DFT results

## hexagonal LuAuSi (P-6m2), (11-20) surface, slab thickness = 4.3 Å
r²SCAN+SOC results
WF: 4.30 eV

## monoclinic Mg2Y6C (C2/m), (001) surface, slab thickness = 22.7 Å
LDA results
remark: doubtful: it includes the strain energy of another functional's geometry
surface energy σ: 1.04 J m⁻²

## trigonal CoPt2O6 (P-31m), (10-10) surface, slab thickness = 13.2 Å
HISS results
remark: doubtful
calculated electronic band gap: 0.52 eV

## Ag15In4Sb (P4/mmm), neutral In vacancy (site 2 of 2), 40-atom cell, from the pure elements
r²SCAN+D4 results
defect formation energy: 0.97 eV

## orthorhombic In4GaAsSb4 (Imm2)
PBEsol results
Voigt–Reuss–Hill shear modulus: 22.70 GPa
Hill Young's modulus EH: 58.54 GPa
isotropic Poisson ratio (VRH): 0.289
empirically estimated Vickers hardness: 3.427 GPa
polycrystalline P-wave velocity: 3.682 km s⁻¹
vt (polycrystal): 2.004 km s⁻¹

## orthorhombic In4PAsSb2 (Amm2)
r²SCANh results
calculated electronic band gap: 0.44 eV

## tetragonal Mg3MnO4 (I4/mmm), (100) surface, slab thickness = 8.5 Å
HSE06 results
remark: not the ground state
average distance from each atom to its closest neighbor: 2.098 Å
geometric slab thickness excluding atomic radii: 6.526 Å
minimum interatomic distance: 2.070 Å

## NaAlSe2 (I-42d), (110) surface, 11.7 Å film
HSE06 results
average distance from each atom to its closest neighbor: 2.474 Å
geometric slab thickness excluding atomic radii: 10.34 Å
minimum interatomic distance: 2.241 Å

## orthorhombic PtSi, (110) surface, slab thickness = 6.1 Å
WC results
remark: doubtful: it includes the strain energy of another functional's geometry
surface energy σ: 1.81 J m⁻²

## orthorhombic In8PAs7 (Amm2)
HISS results
calculated largest spacing between adjacent energy levels near the Fermi level: 0.928 eV
calculated E_gap (HOMO-LUMO): 0.928 eV

## cubic Ti3Zn2O (P4_132), (001) surface, slab thickness = 10.1 Å
HSE06 results
WF: 3.69 eV

## anti-Ruddlesden-Popper Na4OI2, (100) surface, slab thickness = 11.6 Å
r²SCAN+D4 results
calculated minimum vertical band gap: 2.620 eV

## rhombohedral Mg5Ta3N8 (R-3m), neutral Mg vacancy (VMg) (site 1 of 3), periodic cell with 32 atoms
PBEsol results
DOS near EF (about ±0.4 eV): 0.055 states/eV per atom

## tetragonal Ag2GaBO4 (I-4)
r²SCAN+rVV10 results
formation energy per atom: -1.52 eV per atom

## monoclinic Ru4NiSi5 (C2/m), (100) surface, slab thickness = 11.7 Å
PBEsol results
surface energy σ: 1.81 J m⁻²

## Ba2FeTaO6 (P4/mmm), S substituting for O (next to 2 Ta), 1 in 24
r2SCAN results
remark: not the ground state
DOS near EF (about ±0.4 eV): 0.126 states/eV per atom
DOS spin polarization near EF: -64.97 %
max. atomic spin moment ms: 3.980 Bohr magnetons